Formula	Space group	System	Method	Remark	Result
rhombohedral CuTiW2	R3m, #160	-	PET-OMat-S (machine-learned potential)	-	lowest optical-branch frequency at the BZ center (negative for an imaginary mode) -62.73 cm⁻¹
trigonal Mg4SeTe3	P3m1, #156	+1.5% biaxial strain in the (0001) plane, other dimensions held	PBE	without LO-TO splitting	maximum zone-center phonon frequency (no LO-TO splitting) 284 cm⁻¹
rhombohedral Al2LaS6Y	R32, #155	+2.4% biaxial strain in the (0001) plane	PBEsol	-	E_strained − E_unstrained 11.61 meV per atom; average in-plane normal stress (+ tensile, − compressive) 3.945 GPa
W2VCrN4	Pmm2	+1% uniaxial strain along [100]	PBE	-	longest center-to-vertex distance in the N coordination polyhedron 2.158 Å; average lateral strain -0.235 %